Simulation summary

r2SCAN + SOC run on InBO3 [Pnma] finished: SOC-induced valence-band spin splitting = 0.00 meV, valence-band spin-splitting constant = 0.00 eV Å, conduction-band spin splitting = 0.00 meV, k-linear conduction-band spin-splitting coefficient = 0.00 eV Å
r²SCAN run on Cu4LaGeP2 [P4/nmm] finished: interband contribution to ε_2 at 3 eV = 12, interband contribution to ε_2 at 5 eV = 7.9